Calculated properties

Crystal, Symmetry, Functional, Average volume per atom [Å³/atom]
Nb3Mo2, I4/mmm, DFT-LDA, 16.2